[r2SCAN with HSE06 band edges] o-Zr₃N₄, Zr vacancy (V_Zr), 4c position, (x, y, z) = (0.23, 0.25, 0.85), μi fixed by equilibrium with the crystal's decomposition products: formation energy with the Fermi level at midgap = 4.94 eV
[r2SCAN with HSE06 band edges] defect chalcopyrite ZnGa₂Se₄, N replacing Se (N_Se), in the growth regime where the defect forms most readily (remark: further charges may be stable): formation energy with the Fermi level at midgap = 2.18 eV
[r2SCAN with HSE06 band edges] tetragonal AlTaO₄ (space group #109), F replacing O (F_O), 8b (0 0.2 0.25), allowed μi giving the lowest defect E_form (remark: further charges may be stable): formation energy with the Fermi level at midgap = -0.89 eV
[r2SCAN+rVV10 with HSE06 band edges] Ba2MgAs2 (space group Cmc21), K on Ba's site, site 4a at 0 0.2 0.33, in the growth that favours it most: formation energy with the Fermi level at midgap = 0.58 eV
[r2SCAN+rVV10 with HSE06 band edges] monoclinic YSbSe₃ (space group #11), Sb interstitial (Sbᵢ), in the growth regime where the defect forms most readily (remark: further charges may be stable): formation energy with the Fermi level at midgap = 1.69 eV
[r2SCAN with HSE06 band edges] monoclinic In₆S₇ (space group #11), S vacancy (V_S), lattice site 2e (0.24, 0.25, 0.23), growth environment where the defect forms most readily (remark: further charges may be stable): formation energy with the Fermi level at midgap = 1.29 eV
[r2SCAN with HSE06 band edges] cubic BiIrSe (space group #198), Ir vacancy (V_Ir), in the growth regime where the defect forms most readily (remark: further charges may be stable): formation energy with the Fermi level at midgap = 1.97 eV
[r2SCAN with HSE06 band edges] tetragonal Y₂Mo₃O₁₂ (space group #113), C replacing O (C_O), lattice site 4e (0.37, 0.87, 0.69), growth environment where the defect forms most readily (remark: further charges may be stable): formation energy with the Fermi level at midgap = 4.57 eV